First-principles data

cubic V7Ge(110) surface (Pm-3), terminated by half a plane of V, with 2 V and VGe beneath
functional: r2SCAN meta-GGA
surface formation energy: 2.89 J/m2

Rb2SiF6 (Fm-3m), (110) surface, ending in 2 F over Rb2SiF2
functional: r2SCAN meta-GGA
surface formation energy: 0.21 J/m2

NaCl-type lanthanum bismuthide(111) surface, terminated by half a plane of La, with Bi beneath
functional: r2SCAN+rVV10
surface formation energy: 1.33 J/m2

trigonal CaScIrO6(10-10) surface (P-31c), terminated by Sc (out of ScIrO2), with 2 O, IrO2 (out of ScIrO2) and 2 O beneath
functional: r2SCAN meta-GGA
surface formation energy: 0.99 J/m2

triclinic tetravanadium heptoxide (V4O7) (P-1), (001) surface, O-terminated, with V beneath
functional: r2SCAN meta-GGA
surface formation energy: 1.30 J/m2

tokyoite (Ba2MnV2O8(OH)), (10-1) surface, BaO2-terminated, with 2 V beneath
functional: r2SCAN+U
surface formation energy: 0.83 J/m2

monoclinic Cd3Te2Se(010) surface (Cc), Cd2TeSe-terminated, with Cd beneath
functional: r2SCAN+rVV10
surface formation energy: 0.41 J/m2

orthorhombic Ti2ZnGa3(010) surface (Cmmm), Ga-terminated, with Ti beneath
functional: r2SCAN meta-GGA
surface formation energy: 1.51 J/m2

Sr3Sc2O6 (I4/mmm), (103) surface, ending in Sr over 2 O
functional: r2SCAN meta-GGA
surface formation energy: 1.15 J/m2

cubic Y12Ni6Sn(110) surface (Im-3), terminated by half a plane of Sn, with YNi beneath
functional: r2SCAN meta-GGA
surface formation energy: 1.15 J/m2

cubic MgAg2Ga(100) surface (Fm-3m), terminated by half a plane of Ag, with MgGa beneath
functional: r2SCAN meta-GGA
surface formation energy: 1.02 J/m2

CeAg2Ge2 (I4/mmm), (103) surface, ending in Ag over Ge
functional: r2SCAN meta-GGA
surface formation energy: 0.92 J/m2

anti-K2NiF4-type Ba4Bi2O(103) surface, terminated by half a plane of Ba, with Bi beneath
functional: r2SCAN+rVV10
surface formation energy: 0.62 J/m2

trigonal BiRuSbO6(10-10) surface (P-31c), terminated by half a plane of Bi2O4, with RuSb beneath
functional: r2SCAN meta-GGA
surface formation energy: 0.97 J/m2

Gd2Re3B6 (C2/c), (110) surface, ending in GdB over ReB
functional: r2SCAN meta-GGA
surface formation energy: 2.47 J/m2

triclinic Na2H4Te2O7(101) surface (P-1), TeO-terminated, with O beneath
functional: r2SCAN meta-GGA
surface formation energy: 0.29 J/m2

monoclinic Y2SnSe4(30-1) surface (C2/m), terminated by 2 Se, with Y beneath
functional: r2SCAN+rVV10
surface formation energy: 0.50 J/m2

cubic indium(III) nitride(100) surface, terminated by half a plane of In, with N beneath
functional: r2SCAN meta-GGA
surface formation energy: 2.35 J/m2

trirutile iron tellurate(110) surface, terminated by 3 O, with Fe4Te2O6 beneath
functional: r2SCAN+U
surface formation energy: 1.16 J/m2

tetragonal GeMoO4(100) surface (I41md), O-terminated, with GeMoO2 beneath
functional: r2SCAN meta-GGA
surface formation energy: 1.07 J/m2

Al2Te2Se (Imm2), (010) surface, ending in AlTe over Se
functional: r2SCAN+rVV10
surface formation energy: 0.59 J/m2

Fe3B4 (Immm), (011) surface, ending in half a plane of Fe over B
functional: r2SCAN meta-GGA
surface formation energy: 2.84 J/m2

orthorhombic Ag2PdO2(001) surface (Immm), AgO-terminated, with Pd beneath
functional: r2SCAN meta-GGA
surface formation energy: 0.46 J/m2

CaGeN2 (I-42d), (110) surface, ending in N over CaGe
functional: r2SCAN meta-GGA
surface formation energy: 1.47 J/m2

CaSn2O4 (Imma), (110) surface, ending in half a plane of Sn over O
functional: r2SCAN meta-GGA
surface formation energy: 0.78 J/m2

orthorhombic LiEuSb(001) surface (Pnma), Eu-terminated, with Sb beneath
functional: r2SCAN+rVV10
surface formation energy: 0.90 J/m2

trigonal TlCrTe2(0001) surface (P-3m1), terminated by half a plane of Tl, with Te beneath
functional: r2SCAN+rVV10
surface formation energy: 0.34 J/m2

BaGeF6 (R-3), (11-20) surface, ending in F over F and F
functional: r2SCAN meta-GGA
surface formation energy: 0.31 J/m2

orthorhombic BaSr2Ga4(013) surface (Immm), terminated by half a plane of Ba, with Ga beneath
functional: r2SCAN meta-GGA
surface formation energy: 0.76 J/m2

BaCaFeF7 (P2/c), (010) surface, ending in half a plane of F over 2 F
functional: r2SCAN+U
surface formation energy: 0.54 J/m2

La4Al2O9 (P21/c), (20-1) surface, ending in AlO2 over La4O5
functional: r2SCAN meta-GGA
surface formation energy: 1.12 J/m2

CaYCuTe3 (P21/m), (100) surface, ending in CuTe over Ca
functional: r2SCAN+rVV10
surface formation energy: 0.59 J/m2